DFT results

HISS+SOC gives Sr3NaSb2H (Immm, No. 71) a theoretical smallest direct gap of 1.758 eV and a hole mass (harmonic mean over directions) of 0.422 m_e.
TM predicts that PdIr2Fe (R-3m, No. 166) has a net moment of 0.60 μB/atom.
BEEF-vdW gives the (010) surface of Ca3Pd2Sn3 (C2/m) (9.2 Å film) a density of states within about 0.2 eV of the Fermi level of 0.530 states/eV per atom.
HSE06 hybrid DFT predicts that Ti_i× in AlCuTi6 (P-6m2, No. 187) (24-atom supercell, referenced to the pure elements) (remark: doubtful: it includes the strain energy of another functional's geometry) has a defect formation energy of 2.15 eV.
HSE06 hybrid DFT gives the AlAu(110) surface (P4/nmm, No. 129) (d_slab = 10.0 Å) a theoretical band gap of 0.00 eV. When bulk AlAu (phase not stated) is measured, the band gap is 0 eV (metallic, no gap).
r2SCAN+rVV10 gives an isolated sheet of HMnCl3 an ionization energy of 6.45 eV.
r2SCAN meta-GGA predicts that Ga3Pt2Mg4 (C2/m, No. 12) has a shortest distance between two atoms of 2.581 Å.
HISS gives nordenskiöldine (CaB2SnO6) a theoretical band gap of 7.21 eV.
r2SCAN meta-GGA predicts that the Pd2BaGeAs(100) surface (I4/mmm, No. 139) (d_slab = 6.6 Å) has a mean distance to the nearest neighbour of 2.681 Å, a distance between the film's outermost nuclei of 4.804 Å and a shortest distance between two atoms of 2.466 Å.
DFT-LDA predicts that the NiMgP(100) surface (P4/nmm, No. 129) (d_slab = 7.5 Å) has a work function of 4.47 eV.
optB86b-vdW predicts that the Pu(010) surface (Fddd, No. 70) (d_slab = 12.4 Å) (remark: doubtful: it includes the strain energy of another functional's geometry) has a surface energy of 2.48 J/m2.
DFT (PBEsol) predicts that the (11-20) surface of Ru3Pt2Ni (P3m1) (5.4 Å film) has a density of states within about 0.2 eV of the Fermi level of 1.668 states/eV per atom.
HISS+SOC predicts that V_Ru× in Al3PtRu2 (Cmmm, No. 65) (cell size N_atoms = 24) has a density of states within about 0.4 eV of the Fermi level of 0.190 states/eV per atom.
WC gives Ni substituting for Pd (site 1 of 2) in Pd4Al (P213) (6.25% Ni) a density of states within about 0.4 eV of the Fermi level of 0.740 states/eV per atom.
HSE06 hybrid DFT predicts that the Ga3NPSb(100) surface (Imm2, No. 44) (d_slab = 3.7 Å) (remark: doubtful: it includes the strain energy of another functional's geometry) has a surface energy of 0.37 J/m2.
HSE06 hybrid DFT gives Cd substituting for Ge in α-quartz GeO2 (P3121) (11.1% Cd) a theoretical widest gap near the Fermi level of 2.414 eV, a theoretical gap between filled and empty levels of 1.142 eV, a net spin moment of the cell of 2 μB and a largest spin moment on one atom of 0.727 μB. As measured, undoped GeO2 (hexagonal, quartz type, P3121) has a band gap of 6.6 eV.
r2SCAN meta-GGA predicts that the Rb3HCl2(10-10) surface (P-3m1, No. 164) (d_slab = 11.7 Å) has an electron affinity of 0.58 eV.
HSE06 hybrid DFT gives InGaSe3 (Cc) a theoretical smallest direct gap of 1.794 eV.
DFT (PBEsol) predicts that N_S (site 3 of 3) in Sc8Se3S4 (C2/m, No. 12) (on 1 of 8 sublattice sites) has a density of states within about 0.4 eV of the Fermi level of 0.482 states/eV per atom.
r2SCAN+rVV10 gives Hf3Ni2Si2Ge2 (Cm) an energy of formation of -0.70 eV/atom.
r2SCAN meta-GGA predicts that a substitutional vanadium impurity at the zirconium site (site 1 of 2) in Co3ZrB2 (R-3m, No. 166) (on 1 of 6 sublattice sites) has a density of states within about 0.4 eV of the Fermi level of 0.479 states/eV per atom, a spin polarisation near the Fermi level of 2.54 %, a net spin moment of the cell of 1.058 μB and a largest spin moment on one atom of 1.392 μB.
DFT (PBEsol) gives the NiRh2Ge(110) surface (Fm-3m, No. 225) (d_slab = 4.2 Å) (remark: doubtful) a spin polarisation near the Fermi level of -50.14 %.
r2SCAN meta-GGA gives Ru4Pd4Sb3As (P-43m) a density of states within about 0.4 eV of the Fermi level of 0.563 states/eV per atom, a shear modulus (Hill average) of 51.79 GPa, a Young's modulus (Hill average) of 140.7 GPa, an energy of mixing from RuPdSb and RuPdAs in the F-43m structure of 4.977 meV/atom, a Poisson's ratio (Hill average) of 0.359 and a longitudinal speed of sound in a polycrystal of 4.882 km/s.
r2SCAN meta-GGA predicts that the BiAgSr(110) surface (F-43m, No. 216) (d_slab = 7.5 Å) has an electron affinity of 3.30 eV.
r2SCAN meta-GGA predicts that V_Ti× in Ti3TaSr4O12 (Im-3m, No. 229) (40-atom supercell, referenced to the pure elements) has a defect formation energy of 11.11 eV.
TPSS predicts that C_Ge (site 2 of 6) in ordered Sn0.3Ge0.6Si0.1 (Cm, No. 8) (on 1 of 18 sublattice sites) (remark: doubtful: it includes the strain energy of another functional's geometry) has a substitution energy of 2.20 eV.
r2SCAN meta-GGA gives Sb substituting for P (site 3 of 3) in Ga2Al4P3As3 (Cm) (1 in 6) a lattice constant a of 20.67 Å, a lattice constant b of 3.983 Å, a lattice constant c of 6.900 Å, a mean distance from the doped site to its 4 nearest neighbours of 2.581 Å and a change in volume per atom of 3.163 %.
HSE12s gives WTa2HfSi2 (Fmm2, No. 42) a density of states within about 0.4 eV of the Fermi level of 0.461 states/eV per atom.
PET-OMat-S (machine-learned potential) gives Ga substituting for Si (next to 2 Hf, 2 Mo and 2 Pt) in HfMoPt4Si6 (Pm) (1 in 12) a substitution energy of 0.55 eV.
optB88-vdW predicts that SnB2O3F2 (P31m, No. 157) has a hole mass (harmonic mean over directions) of 1.564 m_e.
DFT (PBEsol) gives V_N× (site 2 of 6) in Al3MoW2N6 (P3m1, No. 156) (cell size N_atoms = 48) a density of states within about 0.4 eV of the Fermi level of 0.369 states/eV per atom and a largest spin moment on one atom of 0.000 μB.
DFT (PBEsol) predicts that V_Se× (site 1 of 3) in a sheet of Ta2PtSe6 (cell size N_atoms = 27) has a density of states within about 0.4 eV of the Fermi level of 0.273 states/eV per atom.